Simulation summary

Compound, System, Functional, Remark, Result
bare Ru(10-10), "MoO2Cl2 adsorbed on a full inhibitor layer of (dimethylamino)trimethylsilane (bound by SiMe3(NMe2) → SiC5H14N* + ½ H2; 2.2 per nm²), 0.92 nm² cell", r2SCAN+rVV10, r2SCAN+rVV10's magnetism here may be an artefact, shortest distance from the molecule's O to the surface's Ru 1.98 Å; shortest distance from the molecule's Mo to the surface's Ru 2.50 Å; height of the precursor Mo atom above the topmost heavy atom of the undisturbed layer -3.7 Å; net Bader charge of the adsorbed molecule -1.14 e
amorphous HfO2 with 6.7 OH per nm², "reaction O-H* + Mo(cht)(CO)3 → O-Mo(CO)3(cht·H)* (Mo(cht)(CO)3 = tricarbonyl(cycloheptatriene)molybdenum), 1.19 nm² cell, gas at 10 Pa", transition-state theory on ωB97M-V//r2SCAN+rVV10, "r2SCAN+rVV10 missed its lab check on sticking probabilities; a higher saddle may lie on the way; a lower path may exist; one patch of a glass that a learned potential made; the product can fall back, so it assumes a further step that takes 1 s; with estimated vibrations", "log10 of the net rate per site in s⁻¹ at 150 °C, ignoring competing reactions -11.0; log10 of the net rate per site in s⁻¹ at 250 °C, ignoring competing reactions -10.4; log10 of the net rate per site in s⁻¹ at 350 °C, ignoring competing reactions -11.3; log10 of the net rate per site in s⁻¹ at 450 °C, ignoring competing reactions -12.0"
clean Cu(111), "reaction AlH3(NMe3) → AlH3* + NMe3* (AlH3(NMe3) = trihydrido(trimethylamine)aluminium) at a full inhibitor layer of butanethiol (bound by BuSH → C4H9S* + ½ H2; 6.1 per nm²), at a gas pressure of 10 Pa, in a 1.48 nm² simulation cell", transition-state theory on optB88-vdW//r2SCAN+rVV10, "not checked against measurements; a by-product's leaving isn't counted; a higher saddle may lie on the way; an unconfirmed saddle; includes a rearrangement of the surface; other bonds change too; the inhibitors move aside, over an unknown barrier; with estimated vibrations", "log10 of the net rate per site in s⁻¹ at 150 °C, ignoring competing reactions -25.2; log10 of the net rate per site in s⁻¹ at 250 °C, ignoring competing reactions -20.4; log10 of the net rate per site in s⁻¹ at 350 °C, ignoring competing reactions -17.1"
"TiN(111), with a full layer of O in the places of the next N, and H on one O in three, carrying the product of O-H* + Ru(EtCp)2 → O-Ru(EtCp)* + EtCpH", "H2 adsorbed, in-plane cell area 0.93 nm²", r2SCAN+rVV10, not checked against measurements; the precursor's own reaction is doubtful; the reference surface relaxed to a lower form, molecular adsorption energy (negative if bound) -0.10 eV
bare W(110), "H2 adsorbed on a full inhibitor layer of butyl(dimethylamino)dimethylsilane (bound by SiMe2(nBu)(NMe2) → SiC8H20N* + ½ H2; 2.0 per nm²), 1.48 nm² cell", optB88-vdW//r2SCAN+rVV10, r2SCAN+rVV10 missed its lab check on layers' densities and losses, molecular adsorption energy (negative if bound) -0.12 eV
"Cu2O(100) (5.6 bridging OH/nm², a model of copper's native oxide) after O-H* + MoOCl4 → O-MoOCl3* + HCl, with its product in place", "reaction MoOCl3* + H2 → MoHCl3(OH)*, at a gas pressure of 10 Pa, in a 1.43 nm² simulation cell", transition-state theory on rev-vdW-DF2//r2SCAN+rVV10, not checked against measurements; the precursor's own reaction is doubtful; with estimated vibrations, log10(k/s⁻¹) from the adsorbed state at 250 °C -4.9
"bare (010) surface plane of NiSi (Pnma indexing, shortest cell edge along b)", "reaction Hf(NMe2)4 → C8H23HfN4* + H* (by C-H scission; Hf(NMe2)4 = tetrakis(dimethylamido)hafnium), in-plane cell area 1.13 nm²", rev-vdW-DF2//r2SCAN+rVV10, r2SCAN+rVV10 missed its lab check on barriers; crowded by its periodic images; the slab has a lower form, barrier height measured from the adsorbed state 1.32 eV; TS energy relative to separated reactants -1.72 eV
"dried non-crystalline SiO2 featuring exposed, strained Si sites and free OH groups at an areal density of 1.4 nm⁻²", "reaction HfCl4 → HfCl3* + Cl* at a full inhibitor layer of (dimethylamino)trimethylsilane (bound by SiMe3(NMe2) → SiC3H9* + C2H6N*; 0.7 per nm²), at a gas pressure of 10 Pa, in a 1.45 nm² simulation cell", transition-state theory on HSE06-D3(BJ)//r2SCAN+rVV10, "not checked against measurements; one patch of a glass that a learned potential made; the product can fall back, so it assumes a further step that takes 1 s; the slab has a lower form; with estimated vibrations", "log10 of the net rate per site in s⁻¹ at 150 °C, ignoring competing reactions 1.1; log10 of the net rate per site in s⁻¹ at 250 °C, ignoring competing reactions 0.5; log10 of the net rate per site in s⁻¹ at 350 °C, ignoring competing reactions -1.1"
non-crystalline Al2O3 with 7.2 surface OH groups per square nanometer, "reaction SiMe2Cl2 → SiMe2Cl* + Cl* (with one of the surface's OH pulled off it and onto the Si in the product's settled form, so that the unit has no bond to the surface; SiMe2Cl2 = dichlorodimethylsilane), at a gas pressure of 10 Pa, in a 1.11 nm² simulation cell", transition-state theory on ωB97M-V//r2SCAN+rVV10, "r2SCAN+rVV10 missed its lab check on sticking probabilities; a lower path may exist; a product has no bond to the surface, and might desorb; one patch of a glass that a learned potential made; the product can fall back, so it assumes a further step that takes 1 s; the slab has a lower form; with estimated vibrations", "log10 of the net rate per site in s⁻¹ at 150 °C, ignoring competing reactions -4.9; log10 of the net rate per site in s⁻¹ at 250 °C, ignoring competing reactions -4.1; log10 of the net rate per site in s⁻¹ at 350 °C, ignoring competing reactions -3.6; log10 of the net rate per site in s⁻¹ at 450 °C, ignoring competing reactions -4.0"
OH-terminated a-MoO3 (4.1 OH/nm²) as a model for molybdenum native oxide, "reaction C4H9S* + H2O → BuSH + OH* at a full inhibitor layer of butanethiol (bound by BuSH + OH* → C4H9S* + H2O; 4.1 per nm²), at a gas pressure of 10 Pa, in a 1.46 nm² simulation cell", transition-state theory on HSE06-D3(BJ)//r2SCAN+rVV10, "r2SCAN+rVV10 missed its lab check on layers' densities and losses; an upper limit; from a constrained structure, not a true saddle; one patch of a glass that a learned potential made; with estimated vibrations", Arrhenius Ea of the reaction from the adsorbed state at 250 °C 2.16 eV; log10(k/s⁻¹) from the adsorbed state at 250 °C -6.3; log10 of the reactive sticking coefficient at 250 °C -15.7
"disordered RuO2 layer on Ru(0001), with 3.8 OH per nm² (a model of ruthenium's native oxide)", "reaction MoF6 → MoF5* + F*, in-plane cell area 1.57 nm²", RPBE//r2SCAN+rVV10, "r2SCAN+rVV10 missed its lab check on barriers; a structure isn't fully relaxed; an approximate top, which may be no true saddle; an unconfirmed saddle; its electronic state is in doubt; one patch of a glass that a learned potential made; the saddle may be that of another motion", TS energy relative to separated reactants 0.89 eV
bare Mo(110), "reaction MoF6 → MoF4* + F* + F* at a full inhibitor layer of butanal (bound by butanal → C4H7O* + ½ H2; 5.9 per nm²), less one molecule per cell,, 1.54 nm² cell, gas at 10 Pa", transition-state theory on optB88-vdW//r2SCAN+rVV10, "not checked against measurements; from a constrained structure, not a true saddle; the inhibitors move aside, over an unknown barrier; the rate leaves out the wait in a deeper state, so may be far too fast; the top may be a constrained point on the way into the layer; with estimated vibrations", "log kb (base 10, backward reaction, s⁻¹) at 400 °C -0.6; log10 of the reactive sticking coefficient at 400 °C 0.0"